(110) intermetallic Mo2Cr surface in I4/mmm, no. 139, 10.9 Å thick
functional: r2SCAN
remark: doubtful
vacuum work function: 4.55 eV

ScNbS4 in P2/m, sheet, 1 layer
functional: PBEsol
vacuum work function: 6.11 eV